* cubic zirconium oxysulfide: DFT-HSE06 computed Eg (direct) 4.289 eV
* CsAsF₆ (cesium hexafluoroarsenate) (space group R3̄, no. 148), (112̄0) facet, t_film = 11.1 Å: HSE06@PBE computed Eg (direct) 8.193 eV
* Cu2CoSiS4 (space group I-42m), neutral Si vacancy, 32-atom cell, from the pure elements: PET-OMat-S (machine-learned potential) (remark: not the ground state) defect formation energy 2.68 eV
* theta-Al2Cu (space group I4/mcm), (100) surface, 5.9 Å film: EAM (force field) γ_surf 1.19 J/m^2
* Si2SnC (space group P31m): DFT-PBEsol (remark: doubtful) mean electronic dielectric constant ε∞ 16.08, polarization-averaged long-wavelength refractive index 4.010
* Ag3Al (space group I4/mmm), (100) surface, 6.0 Å film: DFT-PBEsol avg. NN distance rNN 2.775 angstrom, distance between the top and bottom atomic planes of the slab 4.006 angstrom, shortest interatomic distance d_min 2.742 angstrom
* TaNbW₂ (space group P2/m, no. 10), Zr substituting for Nb (ZrNb), Zr doping level: 12.5%: DFT (LDA) (remark: doubtful: the k-mesh, or the interpolation on it, may be too coarse) DOS within ~0.4 eV of EF 0.720 states/eV per atom
* Si2CGe (space group R3m), (11-20) surface, 10.0 Å film: DFT (LDA) avg. NN distance rNN 2.005 angstrom, distance between the top and bottom atomic planes of the slab 10.12 angstrom, shortest interatomic distance d_min 1.820 angstrom